Simulation summary

OFR2 predicts that HfN6Y5 (C2/m, No. 12) has a near-Fermi-level density of states (DOS, window half-width ≈ 0.4 eV) of 0.129 states/eV per atom.
HSE06+D3(BJ) gives a S_{Se}^0 center (site 2 of 2) in In3SSe2 (C2/m, No. 12) (36 atoms/cell) a calculated maximum gap around the Fermi energy of 1.848 eV and a calculated energy separation between the highest filled and lowest empty states of 1.848 eV.
DFT-PBEsol predicts that Ag2NiO2Se2Sr2 (I4/mmm, No. 139) has a near-Fermi-level density of states (DOS, window half-width ≈ 0.2 eV) of 0.497 states/eV per atom, a near-EF spin polarization of -55.44 %, a polycrystalline shear modulus in the Voigt-Reuss-Hill approximation of 33.83 GPa, a VRH-averaged elastic modulus E of 88.20 GPa, an elastic tensor component C11 of 127.7 GPa and an elastic tensor component C12 of 91.48 GPa.
TM gives a Sn_{Si} center in AlCNSi (P3m1, No. 156) (sublattice concentration 1/18) a calculated maximum gap around the Fermi energy of 3.150 eV and a calculated energy separation between the highest filled and lowest empty states of 3.150 eV.
DFT-r2SCAN gives a Se_{Hg} center in stannite-type Cu2HgSnTe4 (sublattice concentration 1/4) (remark: doubtful: the k-mesh, or the interpolation on it, may be too coarse) a volumetric strain based on volume per atom of 0.169 %.
SCAN gives Cu3SSe3V (R3m, No. 160) a harmonic mean of the directional hole effective masses of 0.580 m₀.
DFT (LDA) gives CuMn2S4 (Fd-3m, No. 227) a near-Fermi-level density of states (DOS, window half-width ≈ 0.4 eV) of 0.516 states/eV per atom, a near-EF spin polarization of -47.87 % and a largest atomic spin magnetic moment of 2.289 μB.
HISS gives Al substituting for Zn in Mg3Cu2Zn2P4 (P-3m1) (1 in 8) a near-Fermi-level density of states (DOS, window half-width ≈ 0.4 eV) of 0.110 states/eV per atom.